Calculated properties

ωB97M-V/SMD//B3LYP-D4 with 12 explicit outer waters plus a DLPNO-CCSD(T) correction found without them predicts that the aqueous-phase ligand exchange between [BiCl3(H2O)3] and Cl⁻ yielding [BiCl4(H2O)2]⁻ + H2O (remark: the same calculation in ωB97M-V/SMD missed its lab check; the method's mean absolute error on like measurements is 2.3 log units) has a base-10 logarithm of the binding constant K at 25 °C of 1.9.

PBEsol on rescaled r²SCAN geometries gives H trapped at a vacancy of Nb in NbN [P-6m2] (H next to 2 Nb and 4 N) (remark: not checked against measurements) an Eb of interstitial H to the vacancy (no ZPE, Eb > 0 for attraction) of 0.76 eV and a H–vacancy binding energy (relative to interstitial H, positive for attraction, with r2SCAN ZPE correction) of 0.80 eV.